Simulation summary

| formula | symmetry | functional | remark | result |
|---|---|---|---|---|
| SrAcFe3O7 | P21 | r²SCAN+U | - | density ρ 5.42 g/cm³; energy relative to competing phases 31 meV/atom |
| (0001)-oriented trigonal AuZn surface | P31m | r2SCAN | - | surface energy 0.99 J m⁻² |
| CuCo2Se3 | P-3m1 | r²SCAN+rVV10 | - | net spin moment 0.00 μB per atom |
| monoclinic LiP | P2_1/c | a fit to the RPA's screening (on r²SCAN's bands) | - | screening wavenumber 1.19 Å⁻¹ |
| tetragonal BaHf5Sn3 | I4/mmm | r2SCAN | the magnetic order is undecided | net spin moment 0.21 μB per atom |
| monoclinic CaFeIn | P2/m | r2SCAN | - | E_f -0.33 eV per atom |
| trigonal ReN | P-3m1 | r2SCAN | - | B0 394 GPa |
| CuFeHf2O6 | P21/c | r²SCAN+U | - | density ρ 7.82 g/cm³; energy relative to competing phases 54 meV/atom |